[r²SCAN+rVV10] bare Pt(111) surface, reaction F* + BF2* → BF3 (ligand's removal by a reducing agent's fragment; following BF3 → BF2* + F*; the grafted B is bonded to one Pt of the surface), surface supercell of 1.07 nm² (remark: its electronic state is in doubt): change in the reaction energy on including ZPE, with the products fully separated = 0.03 eV
[r²SCAN+rVV10] amorphous InGaZnO4 surface with 6.9 OH groups per square nanometer, reaction O-H* + SnBr4 → O-SnBr3* + HBr (first ligand exchange), simulation cell of area 1.16 nm² (remark: one patch of a glass that a learned potential made; other bonds change too): reaction zero-point energy change ΔZPE (infinitely separated reactants to infinitely separated products) = -0.13 eV
[r²SCAN+rVV10] H/Si(110) at a coverage of one H on every top-layer Si atom, etch step (*Si)SiH3 → *SiH + SiH2(g) (SiH2 leaving; once the site has reacted with 2 H2), in-plane cell area of 1.25 nm² (remark: may include the relief of strain in an etched pit): zero-point energy change of reaction, to the separated products = -0.19 eV
[r²SCAN+rVV10] vitreous In2O3, reaction In-O + H2S → In-SH + H-O of one molecule with one In-O bond, one bond chosen as representative, 2.14 Å long, coordination 6 O at the attacked In and 3 In at the leaving O, angles to the bond at that O 100° and 118° (remark: a learned potential made the glass; other bonds change too; the molecule falls apart with no barrier; the attacked bond doesn't fully break): ZPE(products) − ZPE(free reactant molecule) − ZPE(empty glass) = 0.21 eV
[r²SCAN+rVV10] Br/Ge(100)-(2×1) with Br-Ge-Ge-Br dimers, etch step (*Ge)GeBr3 + HBr(g) → *GeH + GeBr4(g) (HBr breaking the last Ge-Ge back bond; once the site has reacted with 2 HBr), in-plane cell area of 1.28 nm² (remark: includes the strain of a crowded layer; may include the relief of strain in an etched pit): ZPVE term in ΔEr (sep. reactants → sep. products) = 0.04 eV
[r²SCAN+rVV10] Si28B24N54C8H10 model of amorphous SiBCN with 8 at.% hydrogen, reaction B-C + HBr → B-Br + H-C of one molecule with one B-C bond, at one 1.65 Å bond taken as typical, where the attacked boron bonds to 2 N and 1 C and the departing carbon to 3 B and 1 Si, making angles of 103°, 113° and 117° with the bond (remark: the glass is a bond-switching model; this glass's gap and easiest reactions may be those of defects; the molecule splits at another bond first): ZPE(products) − ZPE(free reactant molecule) − ZPE(empty glass) = 0.15 eV
[r²SCAN+rVV10] a-SiO2 with a low mass density, reaction Si-O + NH3 → Si-NH2 + H-O of one molecule with one Si-O bond, site selected as typical, Si–O distance 1.61 Å, first shell of 4 O for the attacked Si and 2 Si for the leaving O, Si–O–Si = 146° (remark: the glass is a bond-switching model): ZPE(products) − ZPE(free reactant molecule) − ZPE(empty glass) = 0.08 eV
[r²SCAN+rVV10] clean InN(000-1)-2×2 with In adatoms, reaction HCl(g) → Cl* + H* (dissociative adsorption; Cl goes to the In adatom and H to the N rest atom) at an adatom and the nearest rest atom (bare In and bare N), 1.30 nm² cell: zero-point vibrational energy (ZPVE) correction to the reaction energy of the product relative to the separated reactants = 0.16 eV
[r²SCAN+rVV10] bare AlN(10-10), etch step SOCl2(g) → Cl (on 1 Al) + SOCl (on 1 Al and 1 N), with the surface's Al-N formed, and Al-N parted (SOCl2 breaking its S-Cl bond), 0.93 nm² cell (remark: a lower product lies off this path; crowded by its periodic images): change in zero-point energy from the separated reactants to the product = 0.03 eV
[r²SCAN+rVV10] ZnF2(110) with one added ZnF2 unit, ligand transfer F* + Al(CH3)3 → CH3* + AlF(CH3)2, which hands CH3 to the added Zn atom (originally bonded to 5 F), 1.65 nm² cell (remark: a surface atom is also pulled from its site): zero-point correction to ΔEr, non-interacting reactants to non-interacting products = 0.02 eV
[r²SCAN+rVV10] vitreous Ga2O3, reaction Ga-O + HBr → Ga-Br + H-O of one molecule with one Ga-O bond, one bond chosen as representative, 1.84 Å long, coordination 4 O at the attacked Ga and 3 Ga at the leaving O, angles to the bond at that O 114° and 114° (remark: a learned potential made the glass; other bonds change too; the molecule falls apart with no barrier; the attacked bond doesn't fully break; includes a lasting rearrangement of the glass): ZPE(products) − ZPE(free reactant molecule) − ZPE(empty glass) = 0.17 eV
[r²SCAN+rVV10] fluorine-passivated α-Al2O3(0001) with 15.3 fluorine atoms per nm², ligand transfer F* + CH3COCl → Cl* + CH3COF, which hands Cl to a top Al atom (originally bonded to 3 O and 3 F), cell area 1.37 nm² (remark: a surface atom is also pulled from its site; the product has a lower form): zero-point correction to ΔEr, non-interacting reactants to non-interacting products = -0.01 eV